Calculated properties

formula  case  theory  electronic density of states near the Fermi level (within about 0.4 eV) [states/eV per atom]  spin polarisation of the electronic states near the Fermi level [%]  largest local spin magnetic moment μ_spin [μB]
D019 GeMn3  Co_Ge defect, 1 out of 6  PBEsol  1.211  14.92  1.624